| compound | space group | case | functional | surface energy [J/m2] | experimental value |
|---|---|---|---|---|---|
| ThSi2-type YSi2 | I41/amd | (001) surface, ending in Si over Y | DFT (r2SCAN) | 0.85 | - |
| (100) triclinic strontium diselenite surface | P-1, triclinic | O-terminated, with O and 2 Se beneath | DFT (r2SCAN) | 0.36 | - |
| Ba3Cu2O5 | Immm | (114) surface, ending in Cu over BaO | DFT (r2SCAN) | 0.82 | - |
| CuAu2F8 | P21/c | (010) surface, ending in F over Au | DFT (r2SCAN) | 0.34 | - |
| Ru2O5 | C2/c | (100) surface, ending in O over Ru | DFT (r2SCAN) | 1.31 | - |
| (011) orthorhombic Ba3Al2N4 surface | Pnna, orthorhombic | terminated by a half-occupied layer of N, with a half-occupied layer of Al, a half-occupied layer of N and Ba beneath | DFT (r2SCAN) | 0.97 | - |
| (001) monoclinic trizinc diantimonide surface | C2/m, monoclinic | Zn-terminated, with Sb beneath | r²SCAN+rVV10 | 0.42 | - |
| (211) perovskite strontium chromite surface | - | terminated by a half-occupied layer of O, with SrCrO beneath | DFT (r2SCAN) | 0.76 | - |
| (013) orthorhombic Ba3Al2Ge2 surface | Immm, orthorhombic | Ba-terminated, with Al beneath | DFT (r2SCAN) | 0.71 | - |
| (100) monoclinic K2MoO3S surface | C2/m, monoclinic | K-terminated, with O beneath | DFT (r2SCAN) | 0.36 | - |
| (001) tetragonal carbon dioxide surface | P4_2/mnm, tetragonal | CO2-terminated, with CO2 beneath | r²SCAN+rVV10 | 0.13 | - |
| TiS2 | P63/mmc | (0001) surface, ending in S over Ti | r²SCAN+rVV10 | 0.12 | - |
| (0001) hexagonal zirconium monophosphide surface | P6_3/mmc, hexagonal | terminated by a half-occupied layer of P, with Zr beneath | DFT (r2SCAN) | 2.09 | - |
| CaFePN | P4/nmm | (101) surface, ending in Ca over Fe | DFT (r2SCAN) | 1.60 | - |
| (100) orthorhombic potassium chromate surface | Pnma, orthorhombic | KO-terminated, with K beneath | DFT (r2SCAN) | 0.36 | - |
| Ba3Nb5O15 | P4/mbm | (110) surface, ending in half a plane of Ba over O | DFT (r2SCAN) | 1.02 | - |
| (112) tetragonal La2Au3Ga4Al surface | P-4m2, tetragonal | AuGa-terminated, with La2AuGa2Al beneath | DFT (r2SCAN) | 1.07 | - |
| MgCd3Te4 | P-43m | (100) surface, ending in half a plane of Cd over 2 Te | r²SCAN+rVV10 | 0.46 | - |
| (010) orthorhombic NiSbF surface | Pmmn, orthorhombic | NiSbF-terminated, with NiSbF beneath | DFT (r2SCAN) | 0.42 | - |
| (110) δ-chromium surface | - | terminated by a half-occupied layer of Cr, with Cr beneath | DFT (r2SCAN) | 3.96 | Cr (bcc, Im-3m): mean surface energy = 2.2 J/m² |
| Cr4GeTe8 | F-43m | (110) surface, ending in CrTe2 over Cr2GeTe4 | r²SCAN+rVV10 | 0.68 | - |
| ScAsS3 | Pnma | (101) surface, ending in As over S and S | r²SCAN+rVV10 | 0.30 | - |
| (100) orthorhombic calcium peroxide surface | Pna2_1, orthorhombic | O-terminated, with Ca beneath | DFT (r2SCAN) | 1.32 | - |
| Sc2BC2 | I4/mmm | (110) surface, ending in Sc2BC2 over Sc2BC2 | DFT (r2SCAN) | 1.30 | - |